{"formula": "WS2/CuInP2Se6 heterostructure (monolayer on polar monolayer)", "case": "2×2 on 1×1, polar layer lattice-matched by strain and polarized toward WS2, contact on its copper side", "xc": "optB86b-vdW", "remark": "not checked against measurements; sensitive to the choice of valence shells", "interlayer binding energy [meV/Å²]": 21.65, "interlayer spacing between the facing atomic planes [Å]": 3.300}
{"formula": "6-layer stack of BN in Ab Bc Ab Ca Ab Bc stacking", "case": "stacking written from the bottom layer up, anion sites capitalized", "xc": "LDA", "remark": "not checked against measurements; the LDA lacks long-range dispersion", "interlayer binding energy (per interface) [meV/Å²]": 10.28}